{"compound": "WSTe", "space_group": "R3m", "system": "at 4.5 GPa", "method": "DFT-LDA", "computed direct band gap [eV]": 1.288}
{"compound": "CuBC₄N₄ (copper(I) tetracyanoborate)", "space_group": "P-43m", "system": "-2.4% biaxial strain in the (001) plane, other dimensions held", "method": "GW (G₀W₀@r2SCAN)", "computed direct band gap [eV]": 5.377}
{"compound": "Cs3TaO2S2", "space_group": "Imm2", "system": "on the lattice of Cs3VO2S2", "method": "GGA-PBEsol", "computed direct band gap [eV]": 3.116}
{"compound": "Hg₂Cd₂SeTe₃", "space_group": "Fmm2", "method": "HSE", "computed direct band gap [eV]": 0.611}